formula; system; functional; remark; result
bare Ta(110); "surface Ta atom (bonded to 10 Ta, and to N of the adsorbate; 0.1 Å above the adsorbate-free surface's top heavy atom) beside intact adsorbed pyridine, coverage 0.81 per nm²"; r2SCAN ΔSCF on r2SCAN+rVV10 geometries; its lab check passed, but had no case like this; "core-level Ta 4f7/2 binding energy (from the Fermi level, calibrated to one measured line) 22.33 eV; core-level Ta 4f7/2 binding-energy shift (relative to the substrate's own line) 0.76 eV; initial-state part of the Ta 4f7/2 shift (relative to the substrate's own line) 0.77 eV; final-state (screening) part of the Ta 4f7/2 shift (relative to the substrate's own line) -0.01 eV"
TaN(100) (cubic, clean, distorted); "surface Ta atom (bonded to 5 N, and to O and C of the adsorbate; 0.6 Å below the adsorbate-free surface's top heavy atom; one of 2 alike) beside intact adsorbed W(CO)6, coverage = 0.65/nm2"; r2SCAN ΔSCF on r2SCAN+rVV10 geometries; "its lab check passed, but had no case like this; the thin slab distorts; the surface is metastable, as it has a lower form; a lower magnetic state wasn't used; the slab is probably too thin, so it may be 0.4 eV off; its calibration, in a metal, may not carry over"; core-level Ta 4f7/2 binding energy (from the Fermi level, calibrated to one measured line) 24.13 eV
NH2- and NH-covered beta-phase Si3N4(0001) (6.0 and 6.0 per nm², respectively); "Ta atom (in C8H21N3Ta; bonded to 3 N, and to N of the surface) of the adsorbed product of the step N-Ta(NtBu)(NEt2)2* + NH3 → N-Ta(NtBu)(NH2)(NEt2)* + HNEt2 (earlier: Ta(NtBu)(NEt2)3 binds at N-H and loses NEt2 as HNEt2), coverage = 0.67/nm2"; r2SCAN ΔSCF on r2SCAN+rVV10 geometries; "its lab check passed, but had no case like this; its calibration, in a metal, may not carry over; the product may have lower forms; less sure for a transition metal in a compound"; core-level Ta 4f7/2 binding energy (from the vacuum level of the adsorbate-free surface, calibrated to one measured line) 28.43 eV